- rutile-type TiO$_{2}$ with 1 In and 1 P substituted on the Ti sublattice per 16-formula-unit cell, Cm symmetry, lowest in energy of the configurations tested, zero-stress cell, axes as in ideal rutile (a ≤ b), single domain at constant strain and 0 K: DFT (LDA) (remark: the same calculation in r2SCAN+rVV10 missed its lab check; the cell is polar, so this may be a frozen ferroelectric's response; undoped rutile TiO2 comes out much too soft) smallest eigenvalue of the static dielectric tensor 99.0, intermediate principal static relative permittivity 138, maximum principal static relative permittivity 214
- (Sc + V)-doped rutile TiO$_{2}$ (16-f.u. cell, Ti sites substituted with 1 Sc and 1 V), Cm symmetry, lowest in energy of the configurations tested, zero-stress cell, axes as in ideal rutile (a ≤ b), single domain at constant strain and 0 K: DFT-PBEsol (remark: the same calculation in r2SCAN+rVV10 missed its lab check; the cell is polar, so this may be a frozen ferroelectric's response; undoped rutile TiO2 comes out much too soft) smallest eigenvalue of the static dielectric tensor 249, intermediate principal static relative permittivity 250, maximum principal static relative permittivity 446